Formula  Space group  Case  Method  Remark  log₁₀ ceq (dissolved C atoms per host atom, T = 800 °C)
zirconium  P6₃/mmc  one carbon atom captured by a single vacancy, vacancies in thermal equilibrium, CH₄ and H₂ partial pressures of 1 bar each, neglecting compound formation  r²SCAN+rVV10 on rescaled r²SCAN geometries  not checked against measurements; a site further from the vacancy may bind it more; beyond the dilute limit, so only a formal value  0.2
hafnium  P6₃/mmc  one carbon atom captured by a single vacancy, vacancies in thermal equilibrium, CH₄ and H₂ partial pressures of 1 bar each, neglecting compound formation  r2SCAN  not checked against measurements; a site further from the vacancy may bind it more; beyond the dilute limit, so only a formal value  -0.3